Task: estimate the PBEsol on r2SCAN geometries result for the recoil ejection of HfF2 from the surface of fluorine-modified monoclinic HfO2(-111) (formerly bare, O substituted by 2 F, 10.7 per nm²) (whole HfF2 group kicked along the outward surface normal, 4 Hf–F bonds to the surface, group's Hf atom 1.63 Å below the topmost atom, 1.31 nm² cell, 0 K) (remark: not checked against measurements).
Answer: E_removal (neutral HfF2 to infinite separation, unrelaxed) 14.88 eV